Computed values

When the Fe5CoNi4 (110) surface (P4/m) (7.9 Å film) is calculated with HISS, the work function φ is 4.0 eV.
When the (100) surface of Ag3Al (C2/m) (10.0 Å film) is calculated with OFR2, the work function φ is 4.2 eV.